Q: What does r2SCAN+rVV10 give for a lone Ni adatom at a step of Al(100) whose edge runs along a close-packed row (remark: the adatom is metastable, as it's lower once it enters or rearranges the surface)?
A: The first-neighbour Al distance at the step foot is 2.24 angstrom and the magnitude of the Hirshfeld spin moment at the step's foot is 0.00 Bohr magnetons.